First-principles data

tetragonal SnSi₃ (P4̄m2) by PET-OMAD-S (machine-learned potential) → ΔE_mix vs. Fd3̄m Si and Fd3̄m Sn 110.3 meV per atom
monoclinic SnPtSSe₃ (C2/m) by PBE (remark: doubtful) → average electron effective mass 0.66 m0
monoclinic Ge₃Si₃N₈ (Pm), C_N center (site 1 of 8), with 12.5% carbon by PBE+D2 → theoretical largest energy gap near the Fermi level 1.625 eV, theoretical gap between the highest occupied and lowest unoccupied levels 0.000 eV
rhombohedral nickel monoaluminide (R3̄m) by PBE → product of resistivity and electron mean free path along the c direction 7.434 10⁻¹⁶ Ω m²
ZrSiO4 (F-43m), (110) surface, 5.8 Å film by SevenNet-l3i5 (machine-learned potential) → surface energy σ 1.30 J/m²
zirconium oxide, (010) thin film, thickness ≈ 8 Å, Hf substituted for the outermost Zr by r2SCAN → conduction band minimum below the vacuum level 1.57 eV
monoclinic Ni₃Zn₂Sn₂ (001) (C2/m), 4.7-Å-thick slab by PBEsol → surface energy σ 1.18 J/m²
tetragonal WMo₂ (110) (I4/mmm), 6.7-Å-thick slab by PBEsol → average DOS within approximately ±0.2 eV of the Fermi level 1.010 states/eV per atom